formula, space group, system, method, calculated bandgap energy [eV], experiment
Pd4AuSnAs2, Immm, -, DFT-HSE06, 0.00, -
Ca2O6PbSn, P2_1/c, "(010) surface plane, 5.8 Å thick film", r2SCAN+rVV10, 1.68, -
Ag7Cu, P4/mmm, "(110) surface plane, 8.1 Å thick film", DFT-PBEsol, 0.00, -
Co2SnZr2, P4/mbm, "(101) surface plane, 11.9 Å thick film", DFT-PBEsol, 0.00, -
Co3CuNi3, P6_3/m, "(10-10) surface plane, 11.3 Å thick film", DFT (LDA), 0.00, -
CN2VW2, P-6m2, "(11-20) surface plane, 7.1 Å thick film", optB88-vdW, 0.00, -
AsPS8Sc2, P1, -, sX-LDA, 2.14, -
AgAl5, P-3m1, -, DFT-HSE06, 0.00, -
GaMnNi2, I4/mmm, "(100) surface plane, 5.6 Å thick film", DFT-r2SCAN, 0.00, "bulk GaMnNi2 (phase not stated): band gap 0 eV (metallic, no gap)"
IrPtTe6, R-3, "(10-10) surface plane, 9.4 Å thick film", DFT-HSE06, 0.00, -
Al2MoW, P4mm, -, HSE03+SOC, 0.00, -
N3WY, C2/m, "(010) surface plane, 3.6 Å thick film", DFT-PBEsol, 0.79, -
SnV2, I4/mmm, -, SCAN+rVV10, 0.00, -
V2W, P-3m1, "(10-10) surface, 7.3 Å film", DFT-HSE06, 0.00, -
Cu2Al, P-3m1, -, HISS, 0.00, -
lanthanum(III) selenide (La2Se3), P2_1/m, "(110) surface plane, 11.3 Å thick film", DFT-HSE06, 2.01, bulk La2Se3 (I-43d): band gap 2.3 eV